Calculated properties

hybrid DFT (HSE06) gives As1 Ga3 N1 P1(010) (Imm2) (thickness t = 5.5 Å) an avg. NN distance rNN of 2.152 Å, a vertical distance between the film's topmost and bottommost nuclei of 4.453 Å and a minimum atomic pair distance r_min of 1.941 Å.
r²SCAN+rVV10 predicts that substitutional Mo on the Ru site in Ba2 Mg1 O6 Ru1 (Fm-3m) (1/4 substitution) (remark: not the ground state) has a density of electronic states g(E) within roughly 0.4 eV on either side of the Fermi level of 0.263 states/eV per atom, a spin polarisation of the electronic states near the Fermi level of 96.48 %, a total magnetization of the cell of 6 μ_B and a maximum atom-resolved spin moment of 1.181 μ_B.
DFT (LDA) predicts that a neutral O self-interstitial in Ba3 O6 Sb1 (R-3) (30-atom supercell, elemental reference states) (remark: doubtful: it includes the strain energy of another functional's geometry) has an E_form of -0.8 eV.
PBEsol+SOC predicts that Si substituting for Mo in MoO3-II (P21/m) (1 in 8) has a total magnetization of the cell of 2 μ_B, a maximum atom-resolved spin moment of 0.961 μ_B and a maximum absolute site-resolved orbital moment m_orb of 0.002 μ_B.